Computed values

monoclinic SnBiSbTe4 in No. 12; vdW-DF2 (remark: doubtful: the gap is so narrow that the bands may be inverted); conduction-band effective mass 0.11 m_0
monoclinic OsSbSe in No. 14; PET-OMat-S (machine-learned potential); formation enthalpy -0.2 eV atom⁻¹
monoclinic ordered Pt2Ge0.5Si0.5 in No. 12, neutral platinum antisite on the germanium site (Pt_{Ge}), 24-atom cell; PBE; DOS near E_F (about ±0.4 eV) 0.414 states/eV per atom
ferroelectric LiNbO3 in R3c, (11-20) surface, 5.1 Å film; HSE06@PBE; electron affinity 2.3 eV [measured: LiNbO3 (R3c): electron affinity 1.5 eV]
trigonal ordered Cd0.75Zn0.25S0.5Se0.5 in No. 156, silver on the zinc site (Ag_{Zn}), 1 in 4; r2SCAN; ΔE_sub 2.0 eV
HfZrO4 in P-4m2, N substituting for O (next to 2 Zr), 1 in 16; PBE; cell length a 3.630 angstrom; lattice parameter c 5.224 angstrom; average distance from the dopant site to its 2 nearest neighbors 2.090 angstrom; relative change in volume per atom 0.728 %
lithium magnesium nitride, (101) surface slab, about 12 Å thick, with K for the outermost Li; PBEsol; ionization potential (IP) 1.5 eV
Li2TaNbO6 in R3, neutral Nb vacancy, 40-atom cell; PBE; total spin moment m_s of the cell 5 μ_B; maximum local spin moment 0.840 μ_B
GaAl5N6 in P31m, (10-10) surface, 14.1 Å film; PBEsol; calculated electronic band gap 2.9 eV
rhombohedral BiSbSe3 in No. 160, free-standing 2D crystal, 3 layers; HSE06 (remark: doubtful); ionization potential (IP) 5.5 eV
hexagonal bismuth telluroiodide in No. 186, free-standing 2D crystal, 1 layer; r²SCAN+D4 (remark: doubtful); electron affinity 4.0 eV
trigonal Ta6C2N (11-20) in No. 149, 10.8 Å film; PBEsol; DOS near E_F (about ±0.2 eV) 0.573 states/eV per atom